DFT results

Compound	Symmetry	System	Functional	Remark	Result
Ta$_2$W$_4$Mo	R$\bar{3}$m	+2.4% uniaxial strain along [0001], other dimensions held	EAM (force field)	-	energy relative to the unstrained cell 11.69 meV/atom; uniaxial stress, positive in tension 9.288 GPa
Sc6SeTe8	P3m1	-1% biaxial strain in the (0001) plane	r2SCAN+rVV10	-	energy relative to the unstrained cell 1.885 meV/atom; mean in-plane stress, positive in tension -0.969 GPa
A15 Nb$_3$Au	-	-3% biaxial strain in the (111) plane	MACE-MPA-0 (machine-learned potential)	-	energy relative to the unstrained cell 24.20 meV/atom; mean in-plane stress, positive in tension -7.586 GPa
La$_4$FeCuCo$_2$Ge$_8$	Cm	-1.5% biaxial strain in the (001) plane	PET-OMAD-S (machine-learned potential)	-	energy relative to the unstrained cell 3.504 meV/atom; mean in-plane stress, positive in tension -1.973 GPa
SrGaSiH	P3m1	+2.4% biaxial strain in the (10-10) plane, other dimensions held	DFT-PBEsol	-	energy relative to the unstrained cell 7.301 meV/atom; mean in-plane stress, positive in tension 2.848 GPa
SrTlO$_6$I	P312	-1% uniaxial strain along [1-100]	PET-OMAD-S+D3(BJ) (machine-learned potential)	-	energy relative to the unstrained cell 0.431 meV/atom; uniaxial stress, positive in tension -0.911 GPa
Pt$_3$Te$_2$	R32	-0.75% biaxial strain in the (11-20) plane	PET-OMat-S (machine-learned potential)	-	energy relative to the unstrained cell 1.046 meV/atom; mean in-plane stress, positive in tension -1.071 GPa
ZrPt$_7$	Fm$\bar{3}$m	+1.5% uniaxial strain along [111]	EAM (force field)	-	energy relative to the unstrained cell 1.060 meV/atom; uniaxial stress, positive in tension 1.360 GPa
Zr$_3$InN	Pm$\bar{3}$m	-3% uniaxial strain along [001]	PET-OMat-S (machine-learned potential)	-	energy relative to the unstrained cell 4.165 meV/atom; uniaxial stress, positive in tension -2.774 GPa
Fe$_2$Ni$_3$Cu	P4/mmm	+1.5% biaxial strain in the (110) plane	SevenNet-0 (machine-learned potential)	-	energy relative to the unstrained cell 1.814 meV/atom; mean in-plane stress, positive in tension 1.616 GPa
CoI3	C2/m	+1.6% uniaxial strain along [010]	rev-vdW-DF2	-	energy relative to the unstrained cell 1.259 meV/atom; uniaxial stress, positive in tension 0.846 GPa
PdNiIn$_2$Bi	P3m1	+2.25% biaxial strain in the (10-10) plane, other dimensions held	DFT-PBEsol	doubtful	energy relative to the unstrained cell 10.77 meV/atom
ordered In$_{0.5}$Ga$_{0.5}$S$_{0.5}$Se$_{0.5}$	R3m	+0.8% biaxial strain in the (0001) plane	rVV10	-	energy relative to the unstrained cell 0.896 meV/atom; mean in-plane stress, positive in tension 0.674 GPa
LiTlTiF6	P312, #149	-1.5% isotropic strain within the (0001) plane	DFT-PBEsol	-	energy relative to the unstrained cell 1.777 meV/atom; mean in-plane stress, positive in tension -0.878 GPa
Cd$_4$ZnHgSe$_5$Te	Cm	-3% uniaxial strain along [001]	DFT-PBEsol	-	energy relative to the unstrained cell 3.204 meV/atom; uniaxial stress, positive in tension -1.129 GPa
red lead (Pb$_3$O$_4$)	-	-3.6% uniaxial strain along [110]	PET-OMat-S (machine-learned potential)	-	energy relative to the unstrained cell 4.668 meV/atom; uniaxial stress, positive in tension -2.111 GPa
FeTi$_2$Si$_2$	P4/mbm	+0.5% biaxial strain in the (100) plane	PET-OMat-S (machine-learned potential)	-	energy relative to the unstrained cell 0.548 meV/atom; mean in-plane stress, positive in tension 1.201 GPa
Pt$_2$NiSi$_3$	R3m	-1% biaxial strain in the (11-20) plane	PET-MAD-S 1.6 (machine-learned potential)	-	energy relative to the unstrained cell 1.535 meV/atom; mean in-plane stress, positive in tension -1.628 GPa
CrFe$_2$Ni$_5$	I4/mmm	-3% biaxial strain in the (001) plane	SevenNet-0 (machine-learned potential)	-	energy relative to the unstrained cell 11.46 meV/atom; mean in-plane stress, positive in tension -6.055 GPa
delafossite LaCuO$_2$	R$\bar{3}$m	+1.6% biaxial strain in the (10-10) plane	PET-OMat-S (machine-learned potential)	-	energy relative to the unstrained cell 5.311 meV/atom; mean in-plane stress, positive in tension 2.829 GPa
Sc$_5$IrIn$_4$	P4/mmm	-1% biaxial strain in the (001) plane	MACE-MPA-0 (machine-learned potential)	-	energy relative to the unstrained cell 0.912 meV/atom; mean in-plane stress, positive in tension -0.708 GPa
Sn$_2$Pb$_2$GeSTe$_4$	Imm2	+0.5% biaxial strain in the (001) plane	SevenNet-l3i5 (machine-learned potential)	-	energy relative to the unstrained cell 0.479 meV/atom; mean in-plane stress, positive in tension 0.468 GPa
La2Fe2CoPtB4	C222	+1.5% uniaxial strain along [001]	PET-MAD-S 1.6 (machine-learned potential)	-	energy relative to the unstrained cell 2.157 meV/atom; uniaxial stress, positive in tension 3.238 GPa
RuFeP$_4$	P2/m	+2% biaxial strain in the (001) plane, other dimensions held	rMS-RPBEl	-	energy relative to the unstrained cell 15.55 meV/atom; mean in-plane stress, positive in tension 8.989 GPa